Simulation summary

At the r²SCAN+SOC level, Al substituting for Sn in TaSn2 [P3112] (1 in 18) shows a density of states within about 0.4 eV of the Fermi level of 0.390 states/eV per atom.
At the vdW-DF2 level, a neutral Ga vacancy in Sc2AgGa [P4/mmm] (32-atom cell, from the pure elements) (remark: doubtful: it includes the strain energy of another functional's geometry) shows a formation energy of 1.27 eV.
According to MACE-MPA-0 (machine-learned potential), Al₃InO₆ [Cm, no. 8] has a formation energy of -2.66 eV/atom.
Experiment gives In2Ge2O7 (C2/m) a band gap of 4.43 eV. According to HSEsol, thortveitite-type In2Ge2O7 [C2/m] has a calculated widest gap near the Fermi level of 3.976 eV and a calculated gap between filled and empty levels of 3.976 eV.
At the HISS level, a (100) slab of BeTe₄Zn₃ [I-42m, no. 121] (film thickness 11.9 Å) shows an electron affinity of 4.33 eV.
According to HSE, a slab model of the (0001) surface of HfNb₂Ta₂ (~10 Å thick, indexed on the ordered crystal's axes, outermost Ta replaced by V) has a calculated band gap of 0.00 eV.
At the DFT-LDA level, Ru replacing Bi in Bi₂O₂Se [I4/mmm, no. 139] (with 10% ruthenium) shows a net spin moment of the cell of 1 μB and a largest spin moment on one atom of 0.781 μB.
According to HSE12s+SOC, CaAl2Si2-type BaMg2As2 [P-3m1] has a calculated band gap of 1.52 eV.